Calculated properties

Q: What does r²SCAN give for LaHTe in P-6m2?
A: The logarithmic average phonon frequency ω_log at 0.05 holes per atom in r2SCAN is 14.0 meV.